Computed values

CoRh6Pd (C2/m) by DFT-r2SCAN => net magnetization 0.00 Bohr magnetons per atom
tetragonal NiTiY (P4/nmm, tetragonal) by DFT-r2SCAN => net magnetization 0.00 Bohr magnetons per atom
monoclinic Ti4BBi (P2_1/m, monoclinic) by DFT-r2SCAN => net magnetization 0.00 Bohr magnetons per atom
rhombohedral CeKTe2 (R-3m, rhombohedral) by r2SCAN+rVV10 => net magnetization 0.00 Bohr magnetons per atom
orthorhombic CoNa3O4 (Fmm2, orthorhombic) by r2SCAN+U => net magnetization 0.00 Bohr magnetons per atom
orthorhombic Ni2MnGe3 (Cmmm, orthorhombic) by DFT-r2SCAN => net magnetization 0.00 Bohr magnetons per atom
orthorhombic ReMnSr2N4 (Pmmn, orthorhombic) by DFT-r2SCAN => net magnetization 0.00 Bohr magnetons per atom
weberite-type NbGd3O7 (C222_1, orthorhombic) by DFT-r2SCAN => net magnetization 0.00 Bohr magnetons per atom
YNp5P6 (C2/m) by DFT-r2SCAN => net magnetization 1.62 Bohr magnetons per atom
CePd2In4 (Pnma) by DFT-r2SCAN => net magnetization 0.00 Bohr magnetons per atom
tetragonal Al2PtIrFe2Ti2 (P-4m2, tetragonal) by DFT-r2SCAN => net magnetization 0.00 Bohr magnetons per atom
Sc3Si (P42/n) by DFT-r2SCAN => net magnetization 0.31 Bohr magnetons per atom